First-principles data

r²SCAN+rVV10 predicts that Ru_6/ML-MoS2 (ML = monolayer) (most stable three-dimensional or standing geometry) (remark: its magnetic state differs between methods) has a closest Ru···Ru contact within the cluster of 2.47 Å, a d_min(S_surf) of 2.19 Å, a Bader net charge on the supported cluster (positive = electron-deficient) of 0.96 e, a cluster net spin magnetic moment from Hirshfeld analysis of 9.3 Bohr magnetons and an adhesion energy relative to the free cluster frozen in its supported geometry (positive = bound) of 6.65 eV.
HSE06 on r²SCAN geometries gives an O atom (bonded to 2 In and 1 Ga; 3.89 Å from the defect) at an O vacancy holding two H (charge +2; as one H on metal and a hydroxyl; the missing O was bonded to 2 In and 2 Ga; nearest metals Ga at 2.0 Å, In at 2.2 Å, Ga at 2.2 Å, In at 2.7 Å and Ga at 3.4 Å) in indium gallium oxide (amorphous, 3 In per 1 Ga) (remark: such values missed their lab check; a learned potential made the glass) a ¹⁷O NMR quadrupolar coupling parameter C_Q of 4.98 MHz.
r²SCAN+rVV10 predicts that a lone Zn adatom on a single pseudomorphic Zn layer supported on Cu(111) (remark: this method missed its lab check on metal adatoms; the added element's arrangement is assumed) has an adsorption energy relative to the free atom (negative = bound) of -0.599 eV.
HSE06 predicts that a vacancy of O next to a vacancy of Ti in rutile TiO2 [P42/mnm] (charge -1, spin 1/2, about C1 symmetry, nucleus: O with 3 Ti at 1.95 to 1.98 Å, 2.45 Å from the atom with the most spin) (remark: this charge is never the stable one) has an integrated p spin density inside the atomic PAW sphere of 0.092 electrons.